DFT results

WICl2 [C2]; r2SCAN+U+rVV10; formation energy: -0.71 eV/atom
Sr-Sn compound Sr2Sn [Fm-3m]; DFT (PBE); formation energy: -0.59 eV/atom
lutetium copper scandium sulfide LuCu2ScS4 [P3m1]; HSEsol; formation energy: -1.55 eV/atom
RbKBa2F6 [P21/m]; r2SCAN meta-GGA; formation energy: -3.63 eV/atom
Mn-Fe-Co compound MnFeCo3 [I4mm]; r2SCAN meta-GGA; formation energy: -0.17 eV/atom
manganese molybdenum nitride Mn2MoN3 [P63/mmc]; r2SCAN meta-GGA; formation energy: -0.61 eV/atom
rubidium cadmium fluoride Rb3Cd2F7 [I4/mmm]; r2SCAN meta-GGA; formation energy: -2.74 eV/atom
Li2ZrF6 [C2/c]; r2SCAN meta-GGA; formation energy: -3.65 eV/atom